Formula, Symmetry, System, Theory, Result
CaMgC3, "P21/m, monoclinic", -, r²SCAN+rVV10, calculated VBM–CBM gap 1.24 eV
W3N4, "R-3m, rhombohedral", (0001) facet, r²SCAN+rVV10, surface formation energy 0.28 J m-2